Computed values

- V₃BC (Cmcm): HSE06 hybrid DFT (remark: doubtful: it includes the strain energy of another functional's geometry) E_mix (ref. V₃C₂ and V₃B₂, both Cmcm) -168.1 meV atom⁻¹